First-principles data

## Na3AlGeSe (space group Ima2)
PBE+D3 results
computed Eg^dir: 0.726 eV

## BeZnS2 (space group P3m1)
GW (G0W0@PBE) results
computed Eg^dir: 4.396 eV

## cubic perovskite BTO, at 1.5 GPa
PBE results
computed Eg^dir: 1.932 eV
measured: BaTiO3 (Pm-3m) at ambient pressure: band gap = 3.41 eV (thermal gap from high-temperature equilibrium conductivity (above 600 C), conductivity minimum vs PO2)

## SrCaMoWO8 (space group I-4), +3% biaxial (001) strain at constant perpendicular cell length
HSE06@PBE results
computed Eg^dir: 5.590 eV

## GeSi5N8 (space group Pm), -3% biaxial strain in the (001) plane
PBE results
computed Eg^dir: 4.137 eV

## LaYAl2O6 (space group I-42m), at 16 GPa
HSE06@PBE results
computed Eg^dir: 5.491 eV

## NaBiSn2O6 (space group P4/mmm)
HSE06 results
computed Eg^dir: 4.390 eV

## SiSn (space group P63mc)
LDA results
remark: doubtful: the gap is so narrow that the bands may be crossed or inverted
computed Eg^dir: 0.129 eV

## TaNbS5 (space group Pmn2_1)
HSE06@PBE results
computed Eg^dir: 1.967 eV

## phosgenite-type Pb2CO3Br2, at 2.5 GPa
HSE06@PBE results
computed Eg^dir: 3.714 eV

## Sc3In2AlN6 (space group P3m1)
revTPSS results
computed Eg^dir: 1.285 eV

## B2 rubidium bromide
r2SCANh results
computed Eg^dir: 5.778 eV
measured: RbBr (rocksalt, Fm-3m): band gap = 7.4 eV